{"formula": "Li2PbOsCl8", "sg": "P-1", "xc": "r²SCAN+rVV10", "field gradient Vzz (Li) [×10²¹ V/m²]": 0.067, "field gradient's asymmetry (Li)": 0.84, "quadrupole coupling size (Li) [MHz]": 0.065, "highest NQR line (Li) [MHz]": 0.036, "field gradient Vzz (Pb) [×10²¹ V/m²]": 27.7, "field gradient's asymmetry (Pb)": 0.40}
{"formula": "Zr6FeS2", "sg": "Pnnm", "xc": "DFT-r2SCAN", "field gradient Vzz (Fe) [×10²¹ V/m²]": 6.32, "field gradient's asymmetry (Fe)": 0.11}
{"formula": "Ca₄PdSn₈", "sg": "No. 25", "xc": "DFT-r2SCAN", "field gradient Vzz (Pd) [×10²¹ V/m²]": -1.53, "field gradient's asymmetry (Pd)": 0.03, "quadrupole coupling size (Pd) [MHz]": 24.5, "highest NQR line (Pd) [MHz]": 7.34}
{"formula": "Sc₄AuSbO", "sg": "No. 63", "xc": "DFT-r2SCAN", "field gradient Vzz (Sb) [×10²¹ V/m²]": -4.98, "field gradient's asymmetry (Sb)": 0.20, "quadrupole coupling size (Sb) [MHz]": 65.4, "highest NQR line (Sb) [MHz]": 19.5, "field gradient Vzz (O) [×10²¹ V/m²]": 2.61, "field gradient's asymmetry (O)": 0.03}